The vacancy-mediated Si self-diffusion jump in rhodium silicide [Pnma] (hop length 3.62 Å, hop vector (0.13, -0.5, -0.5) in units of the lattice vectors a, b, c) was studied in r2SCAN (remark: not checked against measurements), where its migration energy E_m equals 1.68 eV.
Within r2SCAN with semicore states, a Zn atom (bonded to 5 O at 1.98 to 2.20 Å) in amorphous InGaZnO_x (In/Ga/Zn molar ratio 2/1/1) (pristine structure from quench run 4) (remark: such values missed their lab check; a learned potential made the glass) is found to have a QCC C_Q for Zn-67 of -19.7 MHz.
The reaction O-H* + SiMe3(OMe) → O-SiMe3* + MeOH (first ligand exchange) on hydroxylated α-Al2O3(0001) with 15.3 bridging OH/nm² (A = 1.37 nm² per surface cell) was studied in ωB97M-V//r2SCAN+rVV10 (remark: r2SCAN+rVV10 missed its lab check on barriers), where its energy barrier measured from the adsorbed state equals 1.69 eV, its E_TS relative to separated reactants equals 0.93 eV, its reverse barrier relative to an intermediate state equals 0.16 eV and its effective energy barrier including the desorption step (largest climb from any state to any later state) equals 2.25 eV.
OH on Se's site in free-standing monolayer 1T-HfSe2 was studied in dielectric-dependent range-separated hybrid r2SCAN (remark: such values missed their lab check), where its E(−/+) - E_VBM equals 1.39 eV, its E_CBM - E(−/+) equals 0.67 eV and its CTL (+1/-1) w.r.t. vacuum equals -5.10 eV.
Within LDA on r2SCAN+rVV10 geometries, an Sr_Hf–V_O pair at the 180° domain wall lying in the (010) plane of the polar o-phase (Pca2₁) of HfO2 (tetragonal mode unflipped at the wall, zero polar-layer shift, total defect charge 0, sites (0, 0, 0) and (0.25, -0.25, 0.25) of the nonpolar prototype cell, 3-fold O site, areal pair density 1/(53 Å²)) (remark: not checked against measurements; the defect partly reverses its neighbours; the defect changes its form as the wall passes; a layer can be half reversed, so the wall's places are only nominal) is found to have a defect–domain-wall binding energy (positive = attractive) of 0.593 eV.
Within RPBE, one adsorbed Ta atom on an Co(0001) substrate (remark: the same calculation in r2SCAN+rVV10 missed its lab check on metal adatoms) is found to have an E_ads (vs. isolated atom, negative = bound) of -6.006 eV.
TiO2 (rutile) ((111) film retaining 25% of the pseudomorphic strain on SnO2, C2 structure) was studied in r2SCAN+rVV10 (remark: not checked against measurements; its symmetry isn't settled), where its ΔE_strain relative to the unstrained structure equals 11.4 meV per formula unit, its average biaxial stress (+ tensile, − compressive) equals 4.5 GPa, its film in-plane strain set through the basal cell parameter (positive in tension) equals 0.89 % and its in-plane strain ε_c imposed through lattice constant c (tensile > 0) equals 2.12 %.
Within rev-vdW-DF2, the reaction Co(acac)2(g) + 2 SiH3Cl(g) → CoSi2(s) + 2 CH3CCH(g) + 2 HCHO(g) + 2 CO(g) + 3 H2(g) + 2 HCl(g) (acac: acetylacetonate) (remark: this method missed its lab check, putting depositions too far uphill) is found to have an electronic energy change of the reaction, ΔE of 8.18 eV, a Gibbs free energy change at 200 °C for gaseous reactants and products each at 1 bar of 1.79 eV, a Gibbs free energy change at 300 °C for gaseous reactants and products each at 1 bar of 0.63 eV and a Gibbs free energy change at 400 °C for gaseous reactants and products each at 1 bar of -0.52 eV.